Crystal & System & Functional & Remark & Result \\
\hline
non-crystalline SiC hydrogenated to 42 at.% H (cell formula Si40C44H60) & reaction Si-CH3 + H2S → Si-SH + CH4 of one molecule with one Si-CH3 bond, at one 1.89 Å Si–C bond chosen for a low-energy product, with the attacked Si bonded to 4 C and the leaving C bonded to 3 H and 1 Si at 104°, 109° and 122° to the bond & transition-state theory on r2SCAN+rVV10 & not checked against measurements; the glass is a bond-switching model; the highest of 2 saddles; no tunnelling or back reaction & log10 of the prefactor in s⁻¹ (including the zero-point term, 900 °C) 12.6 \\
vitreous GeO$_{2}$ & reaction Ge-O + HBr → Ge-Br + H-O of one molecule with one Ge-O bond, scission of a representative 1.76 Å bond, with 4 O around the attacked germanium and 2 Ge subtending 116° at the leaving oxygen & transition-state theory on r2SCAN+rVV10 & not checked against measurements; a learned potential made the glass; the highest of 2 saddles; rough, as the saddle's unstable mode wasn't resolved; the attacked bond doesn't fully break; no tunnelling or back reaction & log10 of the prefactor in s⁻¹ (including the zero-point term, 900 °C) 11.5 \\
vitreous LaAlO$_{3}$ & reaction Al-O + H2 → Al-H + H-O of one molecule with one Al-O bond, one representative site: d(Al–O) = 1.81 Å, attacked Al neighbors 5 O, leaving O neighbors 2 Al + 1 La, ∠Al–O–X = 114°, 125° from this bond & transition-state theory on r2SCAN+rVV10 & not checked against measurements; a learned potential made the glass; other bonds change too; includes the molecule's move from another atom, where it may react more easily; the attacked bond doesn't fully break; no tunnelling or back reaction & log10 of the prefactor in s⁻¹ (including the zero-point term, 25 °C) 13.9; log10 of the prefactor in s⁻¹ (including the zero-point term, 400 °C) 13.4; log10 of the prefactor in s⁻¹ (including the zero-point term, 900 °C) 13.2 \\
vitreous MgSiO$_{3}$ & reaction Mg-O + H2 → Mg-H + H-O of one molecule with one Mg-O bond, one scissile bond of 1.91 Å picked for a low-energy TS, attacked Mg centre bearing 5 O, departing O bearing 1 Si and 2 Mg at 88° and 170° to the scissile bond & transition-state theory on r2SCAN+rVV10 & not checked against measurements; a learned potential made the glass; other bonds change too; rough, as the saddle's unstable mode wasn't resolved; the attacked bond doesn't fully break; no tunnelling or back reaction & log10 of the prefactor in s⁻¹ (including the zero-point term, 25 °C) 10.8; log10 of the prefactor in s⁻¹ (including the zero-point term, 400 °C) 11.1; log10 of the prefactor in s⁻¹ (including the zero-point term, 900 °C) 11.1 \\
vitreous GeS$_{2}$ & reaction Ge-S + HBr → Ge-Br + H-S of one molecule with one Ge-S bond, scission of a representative 2.22 Å bond, with 4 S around the attacked germanium and 2 Ge subtending 106° at the leaving sulfur & transition-state theory on r2SCAN+rVV10 & not checked against measurements; a learned potential made the glass; the highest of 2 saddles; no tunnelling or back reaction & log10 of the prefactor in s⁻¹ (including the zero-point term, 25 °C) 12.7; log10 of the rate constant in s⁻¹ (once the molecule is beside the bond, 400 °C) 5.5; log10 of the rate per bond in s⁻¹ (in equilibrium with the gas at 1 bar, 400 °C) 0.5; log10 of the prefactor in s⁻¹ (including the zero-point term, 400 °C) 12.9; log10 of the rate constant in s⁻¹ (once the molecule is beside the bond, 900 °C) 8.7; log10 of the rate per bond in s⁻¹ (in equilibrium with the gas at 1 bar, 900 °C) 2.9 \\
borophosphosilicate glass with three B and two P to 14 Si (modelled as Si28B6P4O75) & reaction Si-O + HBr → Si-Br + H-O of one molecule with one Si-O bond, at one 1.62 Å bond picked for a low transition state, with the attacked Si bonded to 4 O, and the leaving O to 2 Si at an angle of 137° to the bond & transition-state theory on r2SCAN+rVV10 & not checked against measurements; the glass is a bond-switching model; rough, as the saddle's unstable mode wasn't resolved; no tunnelling or back reaction & log10 of the prefactor in s⁻¹ (including the zero-point term, 25 °C) 9.5; log10 of the rate constant in s⁻¹ (once the molecule is beside the bond, 400 °C) 0.6; log10 of the rate per bond in s⁻¹ (in equilibrium with the gas at 1 bar, 400 °C) -3.0; log10 of the prefactor in s⁻¹ (including the zero-point term, 400 °C) 10.2; log10 of the rate constant in s⁻¹ (once the molecule is beside the bond, 900 °C) 4.9; log10 of the rate per bond in s⁻¹ (in equilibrium with the gas at 1 bar, 900 °C) 0.4 \\